compound; space group; system; theory; result; expt.
Cu3Al5As2Se6; I213, cubic; -; r2SCAN+rVV10; "mass per unit volume 4.54 g cm⁻³; formation energy ΔE_cp relative to the most competing phases -2 meV atom⁻¹; E_coh 4.05 eV atom⁻¹"; -
La7Cu8GaO16; C2/m, monoclinic; -; r2SCANh; mass per unit volume 5.52 g cm⁻³; -
NaAg3O4; P21/c, monoclinic; -; r2SCAN; "mass per unit volume 6.44 g cm⁻³; formation energy ΔE_cp relative to the most competing phases 56 meV atom⁻¹; E_coh 3.09 eV atom⁻¹"; -
Cu5Sn4; C2/m, monoclinic; -; r2SCAN; "mass per unit volume 8.34 g cm⁻³; formation energy ΔE_cp relative to the most competing phases 31 meV atom⁻¹; E_coh 3.58 eV atom⁻¹; N(E_F) 0.31 per eV per atom"; -
C14 LuTc2; -; -; r2SCAN; "mass per unit volume 11.65 g cm⁻³; formation energy ΔE_cp relative to the most competing phases -143 meV atom⁻¹; E_coh 5.90 eV atom⁻¹; N(E_F) 1.08 per eV per atom"; -
SrOsSi; P4/nmm, tetragonal; -; r2SCAN+rVV10; "mass per unit volume 7.32 g cm⁻³; formation energy ΔE_cp relative to the most competing phases 28 meV atom⁻¹; E_coh 5.56 eV atom⁻¹; N(E_F) 0.35 per eV per atom"; -
Zn6O5F2; I-4m2; -; r2SCAN; "mass per unit volume 5.45 g cm⁻³; formation energy ΔE_cp relative to the most competing phases 50 meV atom⁻¹; E_coh 3.71 eV atom⁻¹"; -
Hf3Ga2B4; P-6m2, hexagonal; -; r2SCAN; "mass per unit volume 10.06 g cm⁻³; formation energy ΔE_cp relative to the most competing phases 106 meV atom⁻¹; E_coh 6.28 eV atom⁻¹; N(E_F) 0.34 per eV per atom"; -
PtSbI; P21/m, monoclinic; -; r2SCAN+rVV10; "mass per unit volume 8.48 g cm⁻³; formation energy ΔE_cp relative to the most competing phases 41 meV atom⁻¹; E_coh 3.79 eV atom⁻¹"; -
CoZn3; I4/mmm, tetragonal; -; r2SCAN+rVV10; "mass per unit volume 8.49 g cm⁻³; formation energy ΔE_cp relative to the most competing phases 37 meV atom⁻¹; E_coh 2.54 eV atom⁻¹; N(E_F) 0.13 per eV per atom"; -
Ti3N2; C2/m, monoclinic; -; r2SCAN; "mass per unit volume 5.05 g cm⁻³; formation energy ΔE_cp relative to the most competing phases 5 meV atom⁻¹; E_coh 6.39 eV atom⁻¹; N(E_F) 0.56 per eV per atom"; -
In3Al3SiS8; P222, orthorhombic; -; r2SCAN+rVV10; "mass per unit volume 3.36 g cm⁻³; E_coh 4.17 eV atom⁻¹"; -
Mg15RuS16; Im-3m, cubic; -; r2SCAN+rVV10; "mass per unit volume 2.95 g cm⁻³; formation energy ΔE_cp relative to the most competing phases 45 meV atom⁻¹; E_coh 4.18 eV atom⁻¹"; -
MnFe5Al6; Cmmm, orthorhombic; -; r2SCAN; "mass per unit volume 5.30 g cm⁻³; formation energy ΔE_cp relative to the most competing phases -9 meV atom⁻¹; E_coh 4.28 eV atom⁻¹; N(E_F) 0.35 per eV per atom"; -
Mg3Pd13Si2; P4/mmm, tetragonal; -; PBEsol; "mass per unit volume 9.31 g cm⁻³; formation energy ΔE_cp relative to the most competing phases 16 meV atom⁻¹; N(E_F) 0.73 per eV per atom"; -
LaScW3O12; P-1, triclinic; spin polarisation off; r2SCAN; "mass per unit volume 6.54 g cm⁻³; E_coh 6.67 eV atom⁻¹"; -
Nb11Pd; P4/mmm, tetragonal; -; r2SCAN; "mass per unit volume 8.82 g cm⁻³; formation energy ΔE_cp relative to the most competing phases 25 meV atom⁻¹; E_coh 6.29 eV atom⁻¹; N(E_F) 1.00 per eV per atom"; -
MgTiSnO2(AsO4)2; P-1, triclinic; -; r2SCAN+rVV10; "mass per unit volume 4.42 g cm⁻³; formation energy ΔE_cp relative to the most competing phases 67 meV atom⁻¹; E_coh 5.07 eV atom⁻¹"; -
Y5Hf3N8; R-3m, rhombohedral; -; r2SCAN; "mass per unit volume 8.54 g cm⁻³; formation energy ΔE_cp relative to the most competing phases 7 meV atom⁻¹; E_coh 6.85 eV atom⁻¹; N(E_F) 0.20 per eV per atom"; -
tantalum(V) oxide (Ta2O5); C2/m, monoclinic; -; r2SCAN+rVV10; "mass per unit volume 7.63 g cm⁻³; E_coh 7.52 eV atom⁻¹"; Ta2O5 (phase not stated): density = 8.2 g/cm³ (given as specific gravity), cohesive energy = 7.16 eV per atom (atomization enthalpy at 298 K, from measured heats, thermochemical cycle)
Ca4Bi9CdSbO30; P312; -; r2SCAN+rVV10; "mass per unit volume 7.13 g cm⁻³; formation energy ΔE_cp relative to the most competing phases 47 meV atom⁻¹; E_coh 4.19 eV atom⁻¹"; -
W7Sb4S14; P-3, trigonal; -; r2SCAN+rVV10; "mass per unit volume 6.76 g cm⁻³; formation energy ΔE_cp relative to the most competing phases 26 meV atom⁻¹; E_coh 5.25 eV atom⁻¹"; -
CoNi3Ge4; Pmn21, orthorhombic; -; r2SCAN; "mass per unit volume 8.30 g cm⁻³; E_coh 4.50 eV atom⁻¹; N(E_F) 0.319 per eV per atom"; -
RhZr7Sn15WO48; P1, triclinic; -; r2SCAN; "mass per unit volume 6.53 g cm⁻³; E_coh 5.58 eV atom⁻¹"; -
NiMo3F20; P-1, triclinic; -; r2SCAN+U+rVV10; "mass per unit volume 3.84 g cm⁻³; formation energy ΔE_cp relative to the most competing phases 57 meV atom⁻¹"; -
GdIn11Ge6Te35Se; P1, triclinic; -; r2SCAN+rVV10; "mass per unit volume 5.47 g cm⁻³; formation energy ΔE_cp relative to the most competing phases 126 meV atom⁻¹; E_coh 2.96 eV atom⁻¹"; -
Re2Pt4N; P63/mmc; -; r2SCAN; "mass per unit volume 20.30 g cm⁻³; formation energy ΔE_cp relative to the most competing phases 173 meV atom⁻¹; E_coh 6.05 eV atom⁻¹; N(E_F) 0.90 per eV per atom"; -
Sc2Ni2Cu5; C2/m, monoclinic; -; PBEsol; "mass per unit volume 7.42 g cm⁻³; formation energy ΔE_cp relative to the most competing phases -6 meV atom⁻¹; N(E_F) 0.56 per eV per atom"; -
Ni3Ir2Zn4GeSb; P3m1, trigonal; -; r2SCAN; "mass per unit volume 10.88 g cm⁻³; formation energy ΔE_cp relative to the most competing phases 79 meV atom⁻¹; E_coh 3.91 eV atom⁻¹; N(E_F) 0.45 per eV per atom"; -
Ti4VC2N3; Immm, orthorhombic; -; r2SCAN; "mass per unit volume 5.38 g cm⁻³; formation energy ΔE_cp relative to the most competing phases 29 meV atom⁻¹; E_coh 6.77 eV atom⁻¹; N(E_F) 0.32 per eV per atom"; -
Li2Ca2Sn2Te5; P-3m1, trigonal; -; r2SCAN; "mass per unit volume 4.84 g cm⁻³; formation energy ΔE_cp relative to the most competing phases 41 meV atom⁻¹; E_coh 3.37 eV atom⁻¹"; -
CsVF3; R-3m, rhombohedral; -; r2SCAN+U; "mass per unit volume 4.66 g cm⁻³; formation energy ΔE_cp relative to the most competing phases 7 meV atom⁻¹"; -